First-principles data

SnGe2SiSe8 in P2, In substitutional on Ge (site 2 of 2), site fraction 1/8 by HSE06 (remark: doubtful: it includes the strain energy of another functional's geometry) => energy of substitution 0.7 eV